β-Ga2O3 (space group #12), complex formed by substitutional Ge on the Ga site and substitutional In on the Ga site by hybrid DFT (HSE06) -> net spin moment (charge +1) 0 μB
Li4NbO4 (space group #87), (110) surface, outermost layer Li, subsurface O by DFT (r2SCAN) -> tensile surface stress averaged over directions -0.4 N/m
MoS2, H migration by the interstitial mechanism, bulk 2H, charge +1 by RPA+ on r²SCAN's orbitals (remark: this method missed its lab check) -> migration barrier (within the (0 0 1) plane) 0.29 eV
diamond cubic Si, substitutional F by r²SCAN with HSE06 band edges -> unpaired electrons (charge +1) 0.00, unpaired electrons (charge 0) 1, unpaired electrons (charge -1) 0.00
Sc5Si0.75Ga2.25 (space group #193), substitutionally disordered alloy by DFT (r2SCAN) -> formation energy -0.65 eV per atom
MgZn3Se4 (space group I-42m), neutral Mg vacancy, Mg-rich by DFT (r2SCAN) -> formation energy 5.20 eV
Sr2.7Ba0.3V2O8 (space group R-3m), random alloy by DFT (r2SCAN) (remark: The cell didn't keep the structure that is given, since the atoms of one kind of site moved 0.20 Å together, so its values are those of a distorted form) -> mixing energy 2.2 meV/atom, interaction parameter 0.107 eV per shared site, density 4.54 g/cm³, volume above Vegard's law 0.3 %
Al16Pt7Ti6 (space group #225), (110) surface, outermost layer TiAl2 (out of Ti2Al2), subsurface 2 Al and, on the other side, outermost layer Ti (out of Ti2Al2), subsurface Ti2Pt3Al8, Ti2Al2 and 2 Al by DFT (r2SCAN) -> mean surface energy 1.68 J/m², mean tensile surface stress averaged over directions 2.8 N/m
AgBHg2S4 (space group #31), substitutional Li on the Hg site by r²SCAN with HSE06 band edges -> transition level above valence band (+1/-1) 0.37 eV, transition level below conduction band (+1/-1) 1.27 eV
PtRhSr (space group #74), (011) surface, outermost layer Sr, subsurface Rh2Pt by DFT (r2SCAN) -> work function 1.69 eV
RuSbS (space group P21/c), Br on S's site by r²SCAN with HSE06 band edges -> transition level above valence band (+1/0) 0.97 eV, transition level below conduction band (+1/0) 0.57 eV, transition level above valence band (0/-1) 1.19 eV, transition level below conduction band (0/-1) 0.35 eV
GaMn3N (space group #221), (111) surface, outermost layer half a plane of N, subsurface Mn3Ga by DFT (r2SCAN) -> work function 4.72 eV
ordered zinc-blende GeSi, migration of the Co interstitial, singly positive, unpaired electrons: 2 by DFT (r2SCAN) -> migration barrier (in all three dimensions) 0.72 eV
Ag2SSe2Sn (space group #36), vacant S site by DD-RSH-CAM -> transition level above valence band (0/-1) 0.68 eV, transition level below conduction band (0/-1) 0.39 eV, transition level above valence band (-1/-2) 1.00 eV, transition level below conduction band (-1/-2) 0.06 eV
tetragonal rutile O2Sn, complex formed by a vacant O site and an interstitial H atom by hybrid DFT (HSE06) -> binding energy (positive if they attract) (v_O(+2) + H_i(+1) → v_O–H_i(+3)) -0.60 eV
AlGeP (space group #156), vacant Al site, 1a site at x = 0, y = 0, z = 0, growth conditions giving the lowest defect formation energy by r²SCAN with HSE06 band edges (remark: further charges may be stable) -> formation energy with Fermi level in mid gap 1.61 eV
F3Y (space group #176), interstitial Cu atom by hybrid DFT (HSE06) (remark: further charges may be stable) -> transition level above valence band (+3/+2) 0.43 eV, transition level below conduction band (+3/+2) 10.00 eV, transition level above valence band (+2/+1) 3.97 eV, transition level below conduction band (+2/+1) 6.46 eV, transition level above valence band (+1/0) 8.30 eV, transition level below conduction band (+1/0) 2.13 eV
Mg1.75Ni0.25V2O7 (space group #14), substitutionally disordered alloy by r²SCAN+U -> formation energy -2.60 eV per atom
Cl4LiTl (space group #12) by r²SCAN+rVV10 -> formation energy -1.33 eV per atom
AuGeLi2 (space group #216), (100) surface, outermost layer half a plane of LiAu, subsurface LiGe by DFT (r2SCAN) -> outer atoms move out from slab middle (Li) 0.04 Å, outer atoms move out from slab middle (Au) -0.52 Å
In2S2Se2Zn (space group #1), small hole polaron by r²SCAN+rVV10 (remark: no self-trapped carrier was found) -> trapping energy 0.00 eV
Ba3Sn5 (space group #63), (110) surface, outermost layer Sn, subsurface Ba by DFT (r2SCAN) -> surface energy 0.60 J/m²
Cu3Al (space group Pmmn), (001) surface, ending in 2 Cu over CuAl by DFT (r2SCAN) -> work function 4.77 eV
Bi2O2S3Sr2 (space group #12), substitutional F on the O site, in the growth regime where the defect forms most readily by r²SCAN with HSE06 band edges -> formation energy with Fermi level in mid gap 0.52 eV
β-Cu2O7V2 (space group #15), (11-1) surface, outermost layer CuO3, subsurface CuO, from the bulk band edges by DFT (r2SCAN) -> electron affinity 5.54 eV
orthorhombic FeMnP, (101) surface, outermost layer MnP, subsurface Mn by DFT (r2SCAN) -> work function 4.16 eV
wurtzite AlN, complex formed by substitutional Sc on the Al site and substitutional Sc on the Al site by PBE0 -> binding energy (positive if they attract) (Sc_Al(0) + Sc_Al(0) → Sc_Al–Sc_Al(0)) -0.01 eV
monoclinic O2Zr (space group #14), complex formed by substitutional Ge on the Zr site and substitutional Si on the Zr site by hybrid DFT (HSE06) -> metastable transition level above valence band (0/-1) 4.07 eV, metastable transition level below conduction band (0/-1) 1.14 eV, metastable transition level above valence band (-1/-2) 3.18 eV, metastable transition level below conduction band (-1/-2) 2.03 eV
AlCuSTe (space group #9), vacant S site by r²SCAN with HSE06 band edges -> zero phonon line (hole capture at charge -1) 1.42 eV, relaxation energy (hole capture at charge -1) 0.17 eV, mean phonon energy (hole capture at charge -1) 28 meV, lower bound on the Huang Rhys factor (hole capture at charge -1) 6.2, classical barrier to nonradiative capture (hole capture at charge -1) 2.25 eV, emission peak if radiative (hole capture at charge -1) 1.24 eV
KLiPbS2 (space group #12) by r²SCAN+rVV10 -> layer ionisation energy 4.75 eV, layer electron affinity 2.13 eV, layer thickness between outermost nuclei 5.89 Å, layer spacing in the crystal 7.33 Å, shortest contact between layers 3.51 Å
3R-MoSe2 (space group R3m), Ta on Mo's site, in the growth that favours it most by r²SCAN+rVV10 with HSE06 band edges -> formation energy with Fermi level at valence band top (charge 0) 0.20 eV, formation energy with Fermi level at valence band top (charge -1) 0.28 eV
BaHgSe2 (space group Pmc21), Eu on Hg's site, site 2b at 0.5 0.14 0.51 by r²SCAN+rVV10 with HSE06 band edges -> unpaired electrons (charge +1) 6, unpaired electrons (charge 0) 7